Computed values

Within PBEsol on HSE06 geometries, Fe on Si's site in 4H-SiC (P63mc) (4H polytype, charge -2, spin 2, on the hexagonal site of Si, about Cs symmetry, nucleus: C with 3 Si at 1.81 to 1.82 Å and 1 Fe at 2.05 Å, 2.05 Å from the atom with the most spin) (remark: sensitive to the k-mesh) is found to have a carbon-13 contact hyperfine coupling of -0.36 MHz, a dipolar part of the ¹³C hyperfine interaction, (A∥ − A_iso)/2 of 1.81 MHz and a Voronoi spin population of the atom of 0.087 electrons.